Calculated properties

Cd₂ZnS₃ (I4̄m2) (+1.5% biaxial strain in the (001) plane) was studied in HSE06@PBE, where its calculated smallest direct gap equals 2.196 eV.

ordered Hg₀.₅Zn₀.₅S₀.₅Se₀.₅ (R3m) (+3% biaxial strain in the (0001) plane, other dimensions held) was studied in HSE06@PBE, where its calculated band-gap energy equals 1.0 eV.

Within r2SCAN meta-GGA, In4P3Cl3 (P-1) (remark: doubtful: it includes the strain energy of another functional's geometry) is found to have a heat of formation of -0.5 eV atom⁻¹.

Within HSE06 hybrid DFT, ordered AlAs₀.₂₅P₀.₂₅Sb₀.₅ (Pm) is found to have a calculated smallest direct gap of 1.393 eV.

Y₃ScCu₄ (Im3̄m) (+1% biaxial strain in the (111) plane, other dimensions held) was studied in r2SCAN meta-GGA, where its mean NN distance equals 2.953 Å, its minimum first-shell coordination distance d_min of Sc equals 2.953 Å and its longest Sc bond length in the first coordination shell equals 2.979 Å.

Within HSE06@PBE, cubic perovskite BiAlO₃ (Pm3̄m) (at 2 GPa) is found to have a calculated band-gap energy of 3.0 eV.

Within DFT (PBEsol), ordered CdS₀.₈Te₀.₂ (R3m) (-0.75% uniaxial strain along [0001]) is found to have a cell parameter a of 4.220 Å, a lattice parameter c of 51.41 Å, a density ρ of 5.138 g/cm³, a mean NN distance of 2.545 Å, a minimum first-shell coordination distance d_min of Te of 2.732 Å and a longest Te bond length in the first coordination shell of 2.797 Å.

Within DFT (PBEsol), ordered Sn₀.₅Ge₀.₅ScSbS₄ (C222) (+4.5% biaxial strain in the (001) plane) is found to have an energy difference ΔE with respect to the unstrained lattice of 24.95 meV per atom and an average in-plane stress (tensile positive) of 3.832 GPa.